Compound; Symmetry; Functional; Speed of sound (longitudinal, polycrystalline) [km/s]; Transverse wave speed c_T in a polycrystalline solid [km/s]; Debye temperature (elastic) [K]
Rh3IrTi4Sb4; P-43m; DFT (r2SCAN); 5.351; 2.745; 342.6
Ca2Co4Si2GeSb; Amm2; DFT-PBEsol; 5.760; 3.333; 438.4
HfNi4Cu; F-43m; MACE-MPA-0 (machine-learned potential); 5.338; 2.768; 395.2
TiV2Cu; F-43m; SevenNet-0 (machine-learned potential); 5.349; 2.116; 297.4